First-principles data

Within r²SCAN, In on Hf's site near the interface of amorphous HfO2 on amorphous InGaZn4O7 (1.1 Å into the amorphous HfO2 from interface 2, at a site bonded to 6 O) (remark: one site in one model; a metastable level in HSE06; not converged with the cell's size; the same calculation in HSE06 missed its lab check) is found to have an E$_t$ − E$_v$ (0/-1), a-InGaZn$_4$O$_7$ of 0.47 eV.
Within HISS, Zn on Al's site near the interface of amorphous Al2O3 on amorphous InGaZn4O7 (1.9 Å into the amorphous Al2O3 from interface 2, at a site bonded to 5 O) (remark: one site in one model; involves a charge at which the stack's own anions bond to each other; not converged with the cell's size; the same calculation in HSE06 missed its lab check) is found to have an E$_t$ − E$_v$ (+1/-1), a-InGaZn$_4$O$_7$ of 1.48 eV.